amorphous In-Ga-Zn oxide (In:Ga:Zn = 3:1:2), Zn atom (bonded to 5 O; 3.97 Å from the defect) at interstitial H (charge -1; as H on metal; nearest metals In at 1.7 Å, Ga at 1.9 Å, Zn at 2.9 Å, Ga at 3.0 Å and Ga at 3.2 Å) by HSE06 on r2SCAN geometries (remark: such values missed their lab check; a learned potential made the glass; usually not the lowest form at this charge) => quadrupole coupling C_Q of ⁶⁷Zn 13.2 MHz
amorphous InGaZnO4 (cooled at 270 K/ps), Zn atom (neighbours O at 1.89, 1.94 and 2.07 Å; H at 1.71 Å; nearest metal Ga at 2.66 Å; 1.71 Å from the defect) at interstitial H (charge -1; as H on metal; nearest metals Zn at 1.7 Å, In at 1.8 Å, Zn at 2.9 Å, Ga at 3.2 Å and In at 3.4 Å) by HSE06 on r2SCAN geometries (remark: such values missed their lab check; a learned potential made the glass; usually not the lowest form at this charge; includes a lasting rearrangement of the glass) => quadrupole coupling C_Q of ⁶⁷Zn -23.1 MHz, field-gradient asymmetry η 0.39
amorphous In-Ga-Zn oxide (In:Ga:Zn = 2:1:3), Zn atom (bonded to 4 O; 3.55 Å from the defect) at an O vacancy holding one H (charge -1; as H on metal; the missing O was bonded to 1 In and 2 Zn; nearest metals Zn at 1.9 Å, Zn at 2.2 Å, In at 2.4 Å, In at 2.8 Å and Zn at 3.1 Å) by r2SCAN meta-GGA (remark: such values missed their lab check; a learned potential made the glass; it may ionize in a larger cell; metals trap two of the electrons, and in HSE06 such forms are almost never as stable as charge +1) => quadrupole coupling C_Q of ⁶⁷Zn 22.9 MHz, field-gradient asymmetry η 0.60
amorphous In-Ga-Zn-O (In:Ga:Zn = 1:3:6), Zn atom (with a share of the trapped electrons; neighbours O at 1.95, 1.96 and 2.37 Å; nearest metal Zn at 2.58 Å; 3.72 Å from the defect) at an O vacancy holding one H (charge -1; as H on metal; the missing O was bonded to 2 Ga and 2 Zn; nearest metals Ga at 1.8 Å, Ga at 2.2 Å, Zn at 2.4 Å, Zn at 2.6 Å and Zn at 2.9 Å) by HSE06 on r2SCAN geometries (remark: such values missed their lab check; a learned potential made the glass; metals trap two of the electrons, and in HSE06 such forms are almost never as stable as charge +1) => quadrupole coupling C_Q of ⁶⁷Zn 30.2 MHz, field-gradient asymmetry η 0.28
non-crystalline Ga-Zn oxide of metal composition Ga:Zn = 1:2, Zn atom (bonded to 4 O at 1.93 to 2.12 Å), non-defective cell, melt-quench realization 1 by LAK on r2SCAN geometries (remark: such values missed their lab check; a learned potential made the glass) => quadrupole coupling C_Q of ⁶⁷Zn 19.9 MHz
amorphous In-Ga-Zn-O (In:Ga:Zn = 5:1:6), Zn atom (bonded to 5 O; 3.84 Å from the defect) at an O vacancy (charge +2; the missing O was bonded to 2 In and 1 Zn; nearest metals Zn at 2.1 Å, In at 2.4 Å, In at 2.4 Å, Zn at 3.0 Å and In at 3.3 Å) by LAK on r2SCAN geometries (remark: such values missed their lab check; a learned potential made the glass; includes a lasting rearrangement of the glass) => quadrupole coupling C_Q of ⁶⁷Zn 14.2 MHz
amorphous In-Ga-Zn-O (In:Ga:Zn = 1:1:2), Zn atom (bonded to 4 O; 2.56 Å from the defect) at interstitial H (charge +1; as a hydroxyl; nearest metals Zn at 2.6 Å, In at 2.6 Å, In at 2.8 Å, Zn at 2.8 Å and Ga at 3.0 Å) by LAK on r2SCAN geometries (remark: such values missed their lab check; a learned potential made the glass; the sign means little, as η is near 1) => quadrupole coupling C_Q of ⁶⁷Zn 25.5 MHz
amorphous In-Zn oxide (In:Zn = 1:1), Zn atom (bonded to 4 O at 1.90 to 2.04 Å), defect-free, quenched sample 1 by LAK on r2SCAN geometries (remark: such values missed their lab check; a learned potential made the glass) => quadrupole coupling C_Q of ⁶⁷Zn -25.3 MHz
amorphous In-Ga-Zn-O (In:Ga:Zn = 1:1:4), Zn atom (neighbours O at 1.96, 1.98, 1.99 and 2.01 Å; nearest metal Zn at 2.89 Å; 2.5 Å from the defect) at interstitial H (charge +1; as a hydroxyl; nearest metals Zn at 2.3 Å, Zn at 2.5 Å, Zn at 2.5 Å, In at 2.6 Å and Ga at 2.7 Å) by HSE06 on r2SCAN geometries (remark: such values missed their lab check; a learned potential made the glass) => quadrupole coupling C_Q of ⁶⁷Zn 7.3 MHz, field-gradient asymmetry η 0.80
amorphous In-Zn oxide (In:Zn = 1:3), Zn atom (bonded to 3 O; to 4 O without the defect; 1.63 Å from the defect) at an O vacancy (charge 0; the missing O was bonded to 2 In and 2 Zn; nearest metals Zn at 1.6 Å, Zn at 1.8 Å, In at 1.9 Å, In at 2.8 Å and Zn at 2.9 Å) by LAK on r2SCAN geometries (remark: such values missed their lab check; a learned potential made the glass) => quadrupole coupling C_Q of ⁶⁷Zn -13.1 MHz
amorphous In-Ga-Zn-O (In:Ga:Zn = 2:1:2), Zn atom (bonded to 4 O; 3.86 Å from the defect) at an O vacancy holding one H (charge +1; as H on metal; the missing O was bonded to 3 In and 1 Ga; nearest metals Ga at 1.8 Å, In at 2.4 Å, In at 2.5 Å, In at 2.5 Å and Ga at 3.6 Å) by HSE06 on r2SCAN geometries (remark: such values missed their lab check; a learned potential made the glass) => quadrupole coupling C_Q of ⁶⁷Zn 18.7 MHz
amorphous In-Ga-Zn-O (In:Ga:Zn = 4:2:3), Zn atom (bonded to 4 O; to 5 O without the defect; 3.29 Å from the defect) at interstitial H (charge -1; as H on metal; nearest metals Zn at 1.7 Å, In at 2.0 Å, Zn at 2.4 Å, Ga at 3.2 Å and In at 3.2 Å) by r2SCAN meta-GGA (remark: such values missed their lab check; a learned potential made the glass; usually not the lowest form at this charge) => quadrupole coupling C_Q of ⁶⁷Zn -14.9 MHz, field-gradient asymmetry η 0.44